Within HSE, aluminum-site lead (Pb_Al) (site 1 of 5) in Al5InAsSb5 [P3m1] (1 out of 20) (remark: doubtful) is found to have a total magnetization of the cell of 0.000 μ_B and a highest spin moment of any atom of 0.000 μ_B.

Within r²SCAN, aluminum-site magnesium (Mg_Al) (site 4 of 5) in Al5In3N8 [Cm] (1 out of 10) (remark: doubtful) is found to have a total magnetization of the cell of 0.234 μ_B and a highest spin moment of any atom of 0.104 μ_B.

Within GGA-PBEsol, a neutral missing manganese atom (v_Mn) in MnRbCl2Br [I4/mcm] (simulation box of 40 atoms) is found to have a total magnetization of the cell of 3 μ_B and a highest spin moment of any atom of 4.289 μ_B.

Within r2SCAN+rVV10, Sb substituting for Ru in NaBa3Ru2O9 [P63/mmc] (1 in 4) (remark: not the ground state) is found to have a total magnetization of the cell of 7 μ_B and a highest spin moment of any atom of 1.301 μ_B.

A neutral N-on-C antisite (next to 1 H) in a sheet of CuC3NH4I (40-atom cell) was studied in GGA-PBEsol, where its total magnetization of the cell equals 1 μ_B and its highest spin moment of any atom equals 0.198 μ_B.

Within GAM, silver-site lead (Pb_Ag) in VAg3S3Se [R3m] (1 out of 12) is found to have a total magnetization of the cell of 1.002 μ_B and a highest spin moment of any atom of 0.865 μ_B.

Mn substituting for Cd (next to 3 S and 1 Te) in Cd3S2Te [Cm] (1 in 15) was studied in r²SCAN, where its total magnetization of the cell equals 5 μ_B and its highest spin moment of any atom equals 4.378 μ_B.

A neutral missing indium atom (v_In) (site 1 of 4) in Ga2In4P5As [Pm] (simulation box of 24 atoms) was studied in TASK, where its total magnetization of the cell equals 1.098 μ_B and its highest spin moment of any atom equals 0.363 μ_B.

Within r2SCAN+D3(BJ), neutral copper in an interstitial position (Cu_i) in MoLa3O6 [R-3] (simulation box of 40 atoms) (remark: not the ground state) is found to have a total magnetization of the cell of 11 μ_B and a highest spin moment of any atom of 1.948 μ_B.

Within r²SCAN, magnesium-site titanium (Ti_Mg) in calcium titanate-type Al2MgO4 (1 out of 6) is found to have a total magnetization of the cell of 2 μ_B and a highest spin moment of any atom of 1.454 μ_B.

Within GGA-PBEsol, tellurium-site antimony (Sb_Te) (site 3 of 3) in MnBa2Te3 [Pnma] (1 out of 24) (remark: not the ground state) is found to have a total magnetization of the cell of 39 μ_B and a highest spin moment of any atom of 4.201 μ_B.

Nitrogen-site germanium (Ge_N) in SiC2N4 [Pn-3m] (1 out of 16) was studied in SCAN+rVV10, where its total magnetization of the cell equals 1 μ_B and its highest spin moment of any atom equals 0.341 μ_B.

Within BEEF-vdW, Ta substituting for Zr (site 2 of 2) in Y4Zr3O12 [P-1] (1 in 6) is found to have a total magnetization of the cell of 0.999 μ_B and a highest spin moment of any atom of 0.548 μ_B.

Germanium-site arsenic (As_Ge) in thortveitite-type Sc2Ge2O7 (1 out of 8) was studied in LDA, where its total magnetization of the cell equals 0.999 μ_B and its highest spin moment of any atom equals 0.224 μ_B.

Within r²SCAN, a neutral missing sulfur atom (v_S) (site 1 of 2) in SnSSe [R3m] (simulation box of 24 atoms) is found to have a total magnetization of the cell of 0.000 μ_B and a highest spin moment of any atom of 0.000 μ_B.

Within r²SCAN, gadolinium-site sodium (Na_Gd) in M-type TaGdO4 (1 out of 4) is found to have a total magnetization of the cell of 19 μ_B and a highest spin moment of any atom of 6.929 μ_B.